Calculated properties

MoSe2 with 40% WSe2, doped with 10^20.5 cm⁻³ Nb, grown at 1100 °C with anion share 0.65 by VASP (PBEsol with hybrid band edges) => log10 of the free hole concentration p in cm⁻³ 20.50, acceptor level above the valence band maximum 0.144 eV, base-10 logarithm of the equilibrium solubility in cm⁻³ 20.80, thermodynamic supersaturation -0.194 eV
10^17.5 cm⁻³ Na-doped SnSe from growth at 350 °C and anion share 1 by VASP (PBEsol with hybrid band edges) => log10 of the free hole concentration p in cm⁻³ 18.33, thermodynamic supersaturation -0.427 eV
CuGaO₂ doped to 10^20.45 cm⁻³ with sodium and grown in a hydrogen ambient (10^0 bar, 1100 °C, anion share 1, copper share 1) by our DFT code (r2SCAN) (remark: hydrogen from H2 or its compound with the anion, whichever gives it the lower chemical potential) => log10 of the free hole concentration p in cm⁻³ 20.24, log10 of the compensating charge concentration in cm⁻³ 16.19, base-10 logarithm of the equilibrium solubility in cm⁻³ 20.49, thermodynamic supersaturation -0.0128 eV
10^20.7 cm⁻³ Li-doped CdTe from growth at 700 °C and anion share 1 by VASP (PBEsol) => log10 of the free hole concentration p in cm⁻³ 19.80, log10 of the compensating charge concentration in cm⁻³ 19.91, base-10 logarithm of the equilibrium solubility in cm⁻³ 20.90, thermodynamic supersaturation -0.0242 eV